(010) monoclinic RhAgTe4 surface in #14
functional: RPBE
remark: on (010), next to Rh and Te
energy of O2's fragments side by side in RPBE: -0.47 eV

(13-41) rhombohedral Zn6Ag6Mg surface in #148
functional: RPBE
remark: on (13−41), next to Ag and Zn
energy of O2's fragments side by side in RPBE: -3.19 eV

(0001) trigonal Cu4NaS4 surface in #164
functional: RPBE
remark: on the CuS side of (0001), next to Cu, Na and S
energy of O2's fragments side by side in RPBE: -0.52 eV

(110) half-Heusler BiCuMg surface
functional: RPBE
remark: on (110), next to Bi, Cu and Mg
energy of O2's fragments side by side in RPBE: -4.60 eV